Calculated properties

According to r²SCAN+rVV10, rearranged bare monoclinic HfO2(001) after adsorption of 0.9 HBr/nm² (surface area of 1.05 nm² per cell) (remark: from a provisional projection) has an arithmetic mean of the Br-Hf ICOHP over added Br atoms bonded to 2 Hf of -2.98 eV and a mean Br-Hf bond order (ICOBI) for added Br bonded to 2 Hf of 0.48.